Computed values

According to r2SCAN-L, Ca2Ir2GaSi (#99) has a density of states within about 0.4 eV of the Fermi level of 0.407 states/eV per atom.
According to r²SCAN, Mn(Cu) (site 1 of 4) in Pt4PdCu7 (#164) (14.3% Mn) has a density of states within about 0.4 eV of the Fermi level of 0.445 states/eV per atom, a spin polarisation near the Fermi level of -10.12 %, a net spin moment of the cell of 4.46 μB and a largest spin moment on one atom of 3.970 μB.
According to GGA-PBEsol, Be(Al) in NiAl2O4 (#141) (1 in 8) has a density of states within about 0.4 eV of the Fermi level of 0.366 states/eV per atom, a spin polarisation near the Fermi level of -99.60 %, a net spin moment of the cell of 9 μB and a largest spin moment on one atom of 1.623 μB.
According to r2SCAN-L, neutral V(Cu) in Pt2CuAl (#139) (32-atom cell) has a density of states within about 0.4 eV of the Fermi level of 0.271 states/eV per atom.
According to r2SCAN+rVV10, Cu(Co) in W2RhCo (#139) (1 in 8) has a density of states within about 0.4 eV of the Fermi level of 0.551 states/eV per atom.
At the TM level, Ti2As (Pnma) shows a density of states within about 0.4 eV of the Fermi level of 0.827 states/eV per atom.
At the HSE level, Ta(Ti) (site 2 of 2) in Ti3VC3 (#63) (1 in 12) shows a density of states within about 0.4 eV of the Fermi level of 0.256 states/eV per atom.
According to GAM, Sc2Ni3Sn2 (#160) has a density of states within about 0.4 eV of the Fermi level of 0.679 states/eV per atom.
At the r²SCAN level, Mo(Pt) in PtIn2 (#225) (1 in 8) (remark: doubtful) shows a density of states within about 0.4 eV of the Fermi level of 0.405 states/eV per atom.
According to r2SCAN+rVV10, TiCrC (#160) has a density of states within about 0.4 eV of the Fermi level of 0.818 states/eV per atom.
At the r²SCAN level, CaCu2Al (#166) shows a density of states within about 0.4 eV of the Fermi level of 0.404 states/eV per atom.
At the HSE level, Ag(Cd) in ordered CdSn0.5Si0.5As2 (#121) (1 in 8) shows a density of states within about 0.4 eV of the Fermi level of 0.155 states/eV per atom.
According to mBEEF, neutral Ag(Au) (site 2 of 2) in Au2Ag (#62) (24-atom cell) has a density of states within about 0.4 eV of the Fermi level of 0.255 states/eV per atom.
According to GGA-PBEsol, CaRhFeAsP (#5) has a density of states within about 0.4 eV of the Fermi level of 0.586 states/eV per atom and an energy of mixing from CaRhFeP2 and CaRhFeAs2 in the I-4m2 structure of -1.400 meV/atom.
At the HSE level, neutral B(i) in BaCa4Zn (#123) (24-atom cell) shows a density of states within about 0.4 eV of the Fermi level of 0.877 states/eV per atom.
At the r²SCAN level, neutral C(i) in CoPtNi3Al3 (#6) (24-atom cell) shows a density of states within about 0.4 eV of the Fermi level of 0.499 states/eV per atom.
At the vdW-DF2 level, Ir4CoRu4 (#44) shows a density of states within about 0.4 eV of the Fermi level of 0.986 states/eV per atom.
At the r²SCAN level, neutral V(Ti) (site 5 of 5) in ordered Zr0.25Ti1.75C (#6) (36-atom cell) shows a density of states within about 0.4 eV of the Fermi level of 0.608 states/eV per atom.
At the r²SCAN level, vanadium substituting for titanium in Heusler TiCo2Al (1 in 8) shows a density of states within about 0.4 eV of the Fermi level of 0.351 states/eV per atom, a spin polarisation near the Fermi level of 86.21 %, a net spin moment of the cell of 9 μB and a largest spin moment on one atom of 0.874 μB.
At the HSE level, neutral Nb(Fe) in YNb2Fe2 (#139) (25-atom cell) shows a density of states within about 0.4 eV of the Fermi level of 0.590 states/eV per atom.
According to GGA-PBEsol, As(N) in La6In2N (#225) (1 in 4) has a density of states within about 0.4 eV of the Fermi level of 1.062 states/eV per atom.
At the GGA-PBEsol level, Sn(Ga) in Fe2CoGa (#123) (1 in 8) shows a density of states within about 0.4 eV of the Fermi level of 0.848 states/eV per atom, a spin polarisation near the Fermi level of -58.78 %, a net spin moment of the cell of 47.62 μB and a largest spin moment on one atom of 2.448 μB.
At the HSE level, a neutral Mg-on-Sb antisite (4-fold site) in Sr2MgIr4Sb3 (P-4m2) (30-atom cell) shows a density of states within about 0.4 eV of the Fermi level of 0.331 states/eV per atom.
According to AM05, neutral Y(Pd) (4-fold site) in YPd6Ga4 (#187) (33-atom cell) has a density of states within about 0.4 eV of the Fermi level of 0.410 states/eV per atom.